{"formula": "Y6NiSb2", "sg": "P-62m", "case": "neutral missing Y atom (v_Y) (11-fold site), 27-site supercell", "xc": "HISS", "remark": "doubtful", "total magnetic moment per cell [Bohr magnetons]": 9.791}
{"formula": "LN-type zinc metastannate", "case": "Mg dopant on a Zn site (Mg_Zn), 1 of 8 replaced", "xc": "SG4", "energy of substitution [eV]": -2.8}
{"formula": "CoNiCuAl3 (110)", "sg": "P4mm", "case": "film thickness 8.1 Å", "xc": "r2SCAN", "density of states within about 0.2 eV of the Fermi energy [states/eV per atom]": 0.362, "spin polarization near the Fermi level [%]": -6.09, "maximum site-projected spin moment [Bohr magnetons]": 1.083}
{"formula": "YPdGe2", "sg": "P21/m", "case": "(010) surface, 8.5 Å film", "xc": "r2SCAN", "E_vac − E_F [eV]": 4.0}
{"formula": "TiAu2", "sg": "I4/mmm", "case": "Mg substituting for Au, 1 in 18", "xc": "r2SCAN", "lattice parameter a [Å]": 3.433, "length of lattice vector c [Å]": 8.632, "average bond length at the dopant site (10 nearest neighbors) [Å]": 2.848, "atomic volume change ΔΩ/Ω_0 [%]": 0.499}
{"formula": "Zr3Ti3NiSb2", "sg": "P31m", "case": "neutral Sb-on-Ti antisite defect (Sb_Ti), pure-element reservoirs, 27-atom supercell", "xc": "PET-OMat-S (machine-learned potential)", "energy of formation [eV]": 0.3}
{"formula": "SrTcO3 (100)", "sg": "C2/m", "case": "film thickness 12.2 Å", "xc": "r2SCAN", "computed E_gap [eV]": 0.7}
{"formula": "ordered TiTa2.5Nb0.5", "sg": "I4/mmm", "case": "neutral missing Ta atom (v_Ta) (next to 8 Ta), pure-element reservoirs, 32-atom supercell", "xc": "r2SCAN-L", "remark": "doubtful: it includes the strain energy of another functional's geometry", "energy of formation [eV]": 2.4}
{"formula": "Hf2Zr4Pt3AuNi2Al6", "sg": "Cm", "xc": "MGGAC", "computed E_gap [eV]": 0.0}
{"formula": "dicalcium cuprate", "sg": "Immm", "case": "H dopant on an O site (H_O) (next to 1 Cu), dopant: H, 6.67%", "xc": "PBEsol", "density of states within about 0.4 eV of the Fermi energy [states/eV per atom]": 0.174}
{"formula": "La2CN3Cl", "sg": "Cmmm", "case": "neutral native C interstitial (C_i), 28-site supercell", "xc": "GW (G0W0 from PBEsol)", "computed max. energy gap near E_F [eV]": 2.249, "computed ε(lowest unoccupied) − ε(highest occupied) [eV]": 2.249}
{"formula": "MgYCu2", "sg": "Fm-3m", "xc": "HSE06", "density of states within about 0.2 eV of the Fermi energy [states/eV per atom]": 0.707, "average Fermi velocity [10⁵ m/s]": 5.067}
{"formula": "MnFe2Ge", "sg": "F-43m", "xc": "r2SCAN", "density of states within about 0.2 eV of the Fermi energy [states/eV per atom]": 0.568, "average Fermi velocity [10⁵ m/s]": 4.101, "spin polarization near the Fermi level [%]": -32.77, "maximum site-projected spin moment [Bohr magnetons]": 3.440}
{"formula": "Ti4Nb3Pd", "sg": "Pmmm", "xc": "r2SCAN+SOC", "density of states within about 0.4 eV of the Fermi energy [states/eV per atom]": 1.387}
{"formula": "BaLaAu4", "sg": "P6/mmm", "xc": "PBEsol", "remark": "without LO-TO splitting", "highest phonon wavenumber at q = 0 (without LO–TO splitting) [1/cm]": 125}
{"formula": "Mg2CdZnSe4", "sg": "Cm", "xc": "HSE06", "computed E_g (direct) [eV]": 2.586}